Computed values

Within HSE06+D3, carbon diselenide (Pa-3) is found to have a total energy with respect to the P42/mnm structure of -9.27 meV atom⁻¹. dry ice (carbon dioxide) was studied in RPA@r²SCAN, where its total energy with respect to the P42/mnm structure equals -5.69 meV atom⁻¹.